We ran r2SCAN on Ti3Te [I-4] and found that its first-neighbor distance r(Ti–Ti) is 2.71 angstrom and its d_NN(Ti–Te) is 2.72 angstrom. We ran r2SCAN on Sc2GeTe [P63/mmc] and found that its d_NN(Sc–Ge) is 2.73 angstrom and its d_NN(Sc–Te) is 3.00 angstrom. We ran r2SCAN+rVV10 on ordered CaBr1.5Cl0.5 [C2/m] and found that its d_NN(Ca–Cl) is 2.75 angstrom and its d_NN(Ca–Br) is 2.87 angstrom. When PtBiCa2O6 [P21/c] is calculated with r2SCAN, the d_NN(Pt–O) is 2.02 angstrom, the d_NN(Bi–O) is 2.22 angstrom and the d_NN(Ca–O) is 2.33 angstrom. When CuTi2 [I4/mmm] is calculated with r2SCAN, the d_NN(Ti–Cu) is 2.69 angstrom. We ran r2SCAN+rVV10 on ThCs2Br8 [C2/m] and found that its first-neighbor distance r(Br–Br) is 2.40 angstrom, its d_NN(Th–Br) is 2.84 angstrom and its d_NN(Cs–Br) is 3.50 angstrom. When iron(II,III) oxide (Fe3O4) [Imma] is calculated with r2SCAN+U, the d_NN(Fe–O) is 1.88 angstrom. We ran r2SCAN on BaSbF6 [C2/m] and found that its d_NN(Sb–F) is 2.04 angstrom and its d_NN(Ba–F) is 2.60 angstrom. We ran r2SCAN+U on Ni3SnP4O16 [Pm] and found that its d_NN(P–O) is 1.50 angstrom, its d_NN(Ni–O) is 1.90 angstrom and its d_NN(Sn–O) is 2.00 angstrom. We ran r2SCAN on Cu4Bi5S10 [C2/m] and found that its d_NN(Cu–S) is 2.28 angstrom and its d_NN(Bi–S) is 2.61 angstrom. We ran r2SCAN+rVV10 on CdGa2I6 [R3] and found that its first-neighbor distance r(Ga–Ga) is 2.36 angstrom, its d_NN(Ga–I) is 2.60 angstrom and its d_NN(Cd–I) is 3.05 angstrom. When Fe2YbSi2 [I4/mmm] is calculated with r2SCAN, the d_NN(Fe–Si) is 2.38 angstrom, the first-neighbor distance r(Si–Si) is 2.38 angstrom and the d_NN(Yb–Si) is 2.95 angstrom.